Computed values

r2SCAN run on Li2Sn(OH)6·2H2O (P2_1/c, monoclinic) finished: compression modulus = 36 GPa
r2SCAN run on MgIrAl2 (Cmcm) finished: compression modulus = 96 GPa
r2SCAN with spin–orbit coupling run on CsIF2 (P6_3/mmc, hexagonal) finished: spin-orbit-induced spin splitting in the valence band = 0.00 meV, α (VB spin splitting) = 0.00 eV Å, spin splitting of the conduction band = 0.00 meV, linear spin-splitting coefficient of the conduction band = 0.00 eV Å
r2SCAN+rVV10 run on PbSn2GeBr8 (P2/m) finished: Ge 4s PDOS per atom integrated over occupied states = 2.0, mean energy of the filled germanium 4s states measured from the valence band edge = -6.86 eV, Ge 4p PDOS per atom integrated over occupied states = 1.6, Br 4p PDOS per atom integrated over occupied states = 5.3, mean energy of the filled bromine 4p states measured from the valence band edge = -2.77 eV
r2SCAN+rVV10 run on FrSb2Se4 (P-1, triclinic) finished: distance to the convex hull = 0.0 meV per atom, mass per unit volume = 5.85 g/cc, formation energy with SOC = -0.590 eV per atom
r2SCAN run on CsBaSiO3(OH) (P2_1, monoclinic) finished: Si 3p PDOS per atom integrated over occupied states = 0.9, mean energy of the filled silicon 3p states measured from the valence band edge = -3.35 eV, O 2p PDOS per atom integrated over occupied states = 5.3, mean energy of the filled oxygen 2p states measured from the valence band edge = -1.88 eV
r2SCAN+rVV10 run on SrNiBi3 (Pmn2_1, orthorhombic) finished: reflectivity (450 nm) = 55 %, reflectivity (550 nm) = 56 %, reflectivity (633 nm) = 59 %, reflectivity (650 nm) = 59 %
HSE06 run on C28H32Cl2MnN8O2 (P-1, triclinic) finished: calculated E_g (direct) = 3.91 eV